First-principles data

| Formula | Space group | Case | Functional | Remark | Result |
|---|---|---|---|---|---|
| anatase titanium dioxide | - | As interstitial, dopant-favourable growth limit, μ_As − μ_As(elemental) = 0 eV | r²SCAN with HSE06 band edges | a lower state may be missing; not checked against measurements | formation energy at the VBM for charge state +3 -5.67 eV |
| HfZrO4 | P-1 | interstitial As, an ordered alloy, in the growth that favours it most, with chemical potentials relative to the elements of 0 eV for As | r²SCAN with HSE06 band edges | a lower state may be missing; an unsure finite-size correction; not checked against measurements | formation energy at the VBM for charge state +5 -6.16 eV; formation energy at the VBM for charge state +4 -4.12 eV |
| bixbyite In2O3 | Ia-3 | Ca on In's site, on the 24d site with 6 O neighbours at a mean 2.19 Å, in the growth that favours it most, with chemical potentials relative to the elements of -5.47 eV for Ca and -2.98 eV for In | r²SCAN with HSE06 band edges | not checked against measurements | formation energy at the VBM for charge state -1 2.94 eV; formation energy ΔEf with the Fermi level at the center of the bandgap 1.64 eV |
| rutile MgF2 | P42/mnm | In on Mg's site, in the growth that favours it most, with chemical potentials relative to the elements of 0 eV for In and -4.01 eV for Mg | r²SCAN with HSE06 band edges | not checked against measurements | formation energy at the VBM for charge state +1 -4.80 eV; formation energy at the VBM for charge state 0 1.88 eV; formation energy at the VBM for charge state -1 8.88 eV; formation energy ΔEf with the Fermi level at the center of the bandgap -0.06 eV |
| alpha-SnO | P4/nmm | Bi on Sn's site, in the growth that favours it most, with chemical potentials relative to the elements of 0 eV for Bi and 0 eV for Sn | r²SCAN+rVV10 with HSE06 band edges | an unsure finite-size correction; not checked against measurements | formation energy at the VBM for charge state +1 1.03 eV; formation energy ΔEf with the Fermi level at the center of the bandgap 1.17 eV |
| alpha-aluminium fluoride | R3̄c | Cl interstitial, μi = μi(pure element) for every species | HSE06 hybrid DFT | a lower state may be missing; not checked against measurements | formation energy at the VBM for charge state +1 1.64 eV; formation energy at the VBM for charge state 0 4.97 eV |
| orthorhombic GeAsSe | Pnna | P interstitial, dopant-favourable growth limit, μ_P − μ_P(elemental) = 0 eV | r²SCAN+rVV10 with HSE06 band edges | a lower state may be missing; not checked against measurements | formation energy at the VBM for charge state +1 1.17 eV; formation energy at the VBM for charge state 0 1.86 eV; formation energy at the VBM for charge state -1 2.89 eV; formation energy at the VBM for charge state -3 7.56 eV; formation energy ΔEf with the Fermi level at the center of the bandgap 1.76 eV |
| CdI2-type hafnium disulfide | - | Sb-for-Hf substitution, optimal growth conditions for doping, Sb at -0.56 eV and Hf at -5.1 eV on a chemical-potential scale where the pure elements are 0 | r²SCAN+rVV10 with HSE06 band edges | not checked against measurements | formation energy at the VBM for charge state +1 0.03 eV; formation energy at the VBM for charge state -1 1.44 eV |
| zinc-blende indium antimonide | - | F interstitial, dopant-favourable growth limit, μ_F − μ_F(elemental) = -3.65 eV | r²SCAN+rVV10 with HSE06 band edges + a hydrogenic model with r²SCAN's band mass | an unsure finite-size correction; a lower state may be missing; not checked against measurements | formation energy at the VBM for charge state 0 1.18 eV |
| β-Si3N4 | P63/m | Sb on Si's site, in the growth that favours it most, with chemical potentials relative to the elements of 0 eV for Sb and -1.6 eV for Si | r²SCAN with HSE06 band edges | not converged with the cell's size; not checked against measurements | formation energy at the VBM for charge state +1 2.33 eV; formation energy at the VBM for charge state 0 5.68 eV; formation energy at the VBM for charge state -1 8.07 eV; formation energy at the VBM for charge state -2 13.14 eV; formation energy ΔEf with the Fermi level at the center of the bandgap 5.19 eV |
| α-germanium telluride | - | Cr-for-Ge substitution, optimal growth conditions for doping, Cr at -1.27 eV and Ge at 0 eV on a chemical-potential scale where the pure elements are 0 | r²SCAN+rVV10 with HSE06 band edges | not checked against measurements | formation energy at the VBM for charge state +1 1.00 eV; formation energy at the VBM for charge state 0 1.11 eV; formation energy at the VBM for charge state -1 1.58 eV; formation energy ΔEf with the Fermi level at the center of the bandgap 1.11 eV |
| B3 aluminum antimonide | - | Cl interstitial, dopant-favourable growth limit, μ_Cl − μ_Cl(elemental) = -2.31 eV | r²SCAN+rVV10 with HSE06 band edges | a lower state may be missing; not converged with the cell's size; not checked against measurements | formation energy at the VBM for charge state +1 2.06 eV |
| polar orthorhombic zirconium dioxide | - | Bi-for-Zr substitution, optimal growth conditions for doping, Bi at -1.56 eV and Zr at -8.99 eV on a chemical-potential scale where the pure elements are 0 | r²SCAN with HSE06 band edges | not checked against measurements | formation energy at the VBM for charge state +1 -0.61 eV; formation energy at the VBM for charge state 0 1.39 eV; formation energy at the VBM for charge state -1 3.30 eV; formation energy ΔEf with the Fermi level at the center of the bandgap 0.55 eV |
| 3C-SiC | F-43m | Cr on C's site, in the growth that favours it most, with chemical potentials relative to the elements of -0.15 eV for Cr and -0.27 eV for C | r²SCAN with HSE06 band edges | not checked against measurements | formation energy at the VBM for charge state +2 3.74 eV; formation energy at the VBM for charge state +1 4.50 eV; formation energy at the VBM for charge state 0 6.64 eV; formation energy at the VBM for charge state -1 9.41 eV; formation energy ΔEf with the Fermi level at the center of the bandgap 5.62 eV |
| ferroelectric lithium tantalate | - | Y-for-Ta substitution, optimal growth conditions for doping, Y at -8.48 eV and Ta at -8.51 eV on a chemical-potential scale where the pure elements are 0 | r²SCAN with HSE06 band edges | not checked against measurements | formation energy at the VBM for charge state +2 2.15 eV; formation energy at the VBM for charge state +1 3.61 eV; formation energy at the VBM for charge state 0 4.95 eV; formation energy at the VBM for charge state -2 6.96 eV; formation energy ΔEf with the Fermi level at the center of the bandgap 1.52 eV |
| GeSi3 | P-4m2 | As on Ge's site, an ordered alloy, in the growth that favours it most, with chemical potentials relative to the elements of -0.24 eV for As and 0 eV for Ge | r²SCAN with HSE06 band edges | not checked against measurements | formation energy at the VBM for charge state +1 -0.13 eV; formation energy at the VBM for charge state 0 0.76 eV; formation energy ΔEf with the Fermi level at the center of the bandgap 0.34 eV |
| wurtzite cadmium sulphide | - | C-for-S substitution, μi = μi(pure element) for every species | HSE06 hybrid DFT | not checked against measurements | formation energy at the VBM for charge state -2 9.97 eV |
| rhombohedral ZnInGaO₄ (indium gallium zinc oxide) | R3m | Hf-for-Zn substitution, optimal growth conditions for doping, Hf at -5.26 eV and Zn at -0.21 eV on a chemical-potential scale where the pure elements are 0 | r²SCAN with HSE06 band edges | not checked against measurements | formation energy at the VBM for charge state +2 -4.70 eV; formation energy ΔEf with the Fermi level at the center of the bandgap -1.67 eV |
| zinc-blende Ge₀.₅Si₀.₅ | - | Pd interstitial, dopant-favourable growth limit, μ_Pd − μ_Pd(elemental) = -1.02 eV | r²SCAN with HSE06 band edges | a lower state may be missing; not checked against measurements | formation energy at the VBM for charge state 0 1.98 eV; formation energy ΔEf with the Fermi level at the center of the bandgap 1.98 eV |
| zinc-blende indium phosphide | F4̄3m | N-for-P substitution, optimal growth conditions for doping, N at -1.03 eV and P at -0.71 eV on a chemical-potential scale where the pure elements are 0 | r²SCAN+rVV10 with HSE06 band edges | not checked against measurements | formation energy at the VBM for charge state 0 1.63 eV; formation energy at the VBM for charge state -1 3.38 eV; formation energy at the VBM for charge state -2 5.41 eV; formation energy ΔEf with the Fermi level at the center of the bandgap 1.63 eV |
| wurtzite cadmium selenide | - | S-for-Se substitution, optimal growth conditions for doping, S at -0.12 eV and Se at 0 eV on a chemical-potential scale where the pure elements are 0 | r²SCAN+rVV10 with HSE06 band edges | not checked against measurements | formation energy at the VBM for charge state 0 0.03 eV; formation energy ΔEf with the Fermi level at the center of the bandgap 0.03 eV |
| α-As2Te3 | C2/m | Na on As's site, on the 4i site with 3 Te neighbours at a mean 2.66 Å, in the growth that favours it most, with chemical potentials relative to the elements of -1.83 eV for Na and 0 eV for As | r²SCAN+rVV10 with HSE06 band edges | a lower state may be missing; not checked against measurements | formation energy at the VBM for charge state 0 1.03 eV; formation energy at the VBM for charge state -2 1.45 eV; formation energy ΔEf with the Fermi level at the center of the bandgap 0.69 eV |
| InAl7N8 | Cm | Be on In's site, an ordered alloy, with chemical potentials relative to the elements of -1.89 eV for Be and 0 eV for In | r²SCAN with HSE06 band edges | not checked against measurements | formation energy at the VBM for charge state +3 1.73 eV; formation energy at the VBM for charge state +2 1.70 eV; formation energy at the VBM for charge state +1 2.09 eV; formation energy at the VBM for charge state -1 2.59 eV; formation energy ΔEf with the Fermi level at the center of the bandgap 0.33 eV |
| B-Ta2O5 | C2/c | interstitial C, in the growth that favours it most, with chemical potentials relative to the elements of 0 eV for C | r²SCAN with HSE06 band edges | a lower state may be missing; not checked against measurements | formation energy at the VBM for charge state +4 -8.92 eV; formation energy at the VBM for charge state +2 -1.90 eV; formation energy at the VBM for charge state +1 1.98 eV; formation energy at the VBM for charge state 0 4.80 eV; formation energy at the VBM for charge state -1 8.59 eV; formation energy at the VBM for charge state -2 12.33 eV |
| monoclinic ordered Sc₀.₁₂₅Al₀.₈₇₅N | Cm | Zn-for-Al substitution, ordered alloy, 2a site coordinated by 4 N at an average distance of 1.91 Å, under the growth conditions most favorable for this defect, Δμ_Zn = 0 eV and Δμ_Al = -2.23 eV relative to the elemental phases | r²SCAN with HSE06 band edges + a polaron self-interaction correction | the host itself is unstable; the chemical potentials are unsure; not checked against measurements | formation energy at the VBM for charge state 0 2.29 eV |
| YAl3N4 | Cm | interstitial Ru, an ordered alloy, in the growth that favours it most, with chemical potentials relative to the elements of 0 eV for Ru | r²SCAN with HSE06 band edges | a lower state may be missing; the guest may have taken a host atom's site; not checked against measurements | formation energy at the VBM for charge state +2 -0.40 eV; formation energy ΔEf with the Fermi level at the center of the bandgap 3.31 eV |
| cubic boron arsenide | F4̄3m | F-for-As substitution, optimal growth conditions for doping, F at -3.92 eV and As at 0 eV on a chemical-potential scale where the pure elements are 0 | r²SCAN with HSE06 band edges | the defect may not keep this charge in a larger cell; not checked against measurements | formation energy at the VBM for charge state -2 9.17 eV |
| wurtzite aluminum nitride | P6₃mc | As-for-Al substitution, optimal growth conditions for doping, As at 0 eV and Al at -2.23 eV on a chemical-potential scale where the pure elements are 0 | r²SCAN with HSE06 band edges | an unsure finite-size correction; not checked against measurements | formation energy at the VBM for charge state -3 19.35 eV; formation energy at the VBM for charge state -4 25.00 eV |
| orthorhombic Si₂CN₄ (silicon carbodiimide nitride) | Aea2 | As-for-Si substitution, μ_As − μ_As(elemental) = 0 eV, μ_Si − μ_Si(elemental) = -2.98 eV | r²SCAN with HSE06 band edges + a polaron self-interaction correction | the host itself is unstable; the chemical potentials are unsure; not checked against measurements | formation energy at the VBM for charge state 0 2.39 eV |
| cubic cadmium telluride | - | Au-for-Cd substitution, μ_Au − μ_Au(elemental) = 0 eV, μ_Cd − μ_Cd(elemental) = 0 eV | r²SCAN+rVV10 with HSE06 band edges | not checked against measurements | formation energy at the VBM for charge state -1 2.44 eV; formation energy ΔEf with the Fermi level at the center of the bandgap 1.65 eV |
| hexagonal boron nitride | - | Y-for-B substitution, optimal growth conditions for doping, Y at -1.69 eV and B at -0.42 eV on a chemical-potential scale where the pure elements are 0 | r²SCAN+rVV10 with HSE06 band edges | not converged with the cell's size; an unsure finite-size correction; not checked against measurements | formation energy at the VBM for charge state +2 3.88 eV |
| low quartz (silica) | - | Hf-for-Si substitution, optimal growth conditions for doping, Hf at -2.59 eV and Si at 0 eV on a chemical-potential scale where the pure elements are 0 | r²SCAN with HSE06 band edges + a polaron self-interaction correction | not converged with the cell's size; not checked against measurements | formation energy at the VBM for charge state +1 0.95 eV |